With r²SCAN, we obtain for an O atom (bonded to 2 Ga and 1 Zn; 3.53 Å from the defect) at interstitial H (charge -1; as H on metal; nearest metals Zn at 1.7 Å, Ga at 1.9 Å, Ga at 2.8 Å, In at 2.8 Å and Zn at 2.9 Å) in a-In–Ga–Zn–O with cation ratio In:Ga:Zn = 1:3:6 (remark: such values missed their lab check; a learned potential made the glass; usually not the lowest form at this charge) a ¹⁷O quadrupole coupling C_Q (eQV_zz/h) of 5.20 MHz and a quadrupolar asymmetry parameter η_Q of 0.34.

Calculations on an O atom (bonded to 2 In and 1 Zn; to 2 In and 2 Zn without the defect; 2.70 Å from the defect) at an O vacancy holding two H (charge 0; as two H on metals; the missing O was bonded to 2 In and 1 Zn; nearest metals Zn at 1.8 Å, In at 1.9 Å, In at 2.4 Å, In at 3.1 Å and Zn at 3.6 Å) in amorphous In-Zn-O with In:Zn = 1:2 with HSE06 on r²SCAN geometries (remark: such values missed their lab check; a learned potential made the glass) yield a ¹⁷O quadrupole coupling C_Q (eQV_zz/h) of 4.81 MHz.